Computed values

Ag3Tb2CsSe5 (Cmcm) by r2SCAN+rVV10 -> electrons per atom (filled shells, Cs 5p) 6.0, band centre from the valence band top (filled shells, Cs 5p) -8.33 eV, electrons per atom (filled shells, Ag 4d) 9.8, band centre from the valence band top (filled shells, Ag 4d) -3.84 eV, electrons per atom (filled shells, Tb 5d) 1.9, electrons per atom (filled shells, Se 4p) 4.8
α-strontium cyanamide by r2SCAN -> electrons per atom (filled shells, C 2p) 2.0, band centre from the valence band top (filled shells, C 2p) -4.48 eV, electrons per atom (filled shells, N 2p) 4.1, band centre from the valence band top (filled shells, N 2p) -2.71 eV